Simulation summary

Task: estimate the r2SCAN meta-GGA result for a (111)-oriented L12 La₃In surface (remark: on (111), with the saddle 0.57 eV below the gas).
Answer: DFT-r2SCAN reaction barrier for H₂O dissociation starting from the free molecule and clean surface 0.00 eV

Task: estimate the r2SCAN+rVV10 result for a (112)-oriented tetragonal Th₂Ge surface (space group I4/mcm).
Answer: work function 3.2 eV

Task: estimate the r2SCAN meta-GGA result for tetragonal UMg₃Ir₄ (space group P4/mmm).
Answer: rigidity modulus 51 GPa and Young's modulus E 139 GPa

Q: What does r2SCAN meta-GGA give for orthorhombic V₅Mn₆Ga (space group Immm)?
A: The bulk modulus K is 88 GPa.